Calculated properties

At the DD-PBE0 on HSE06 geometries level, the Fe_Ga–Zn_Ga pair in hexagonal gallium nitride (q = -1, S = 5/2, approximate Cs symmetry) shows a net spin on all the Fe atoms of 4.05 electrons, a net spin on all the Ga atoms of 0.12 electrons, a net spin on all the N atoms of 0.81 electrons and a net spin on all the Zn atoms of 0.01 electrons.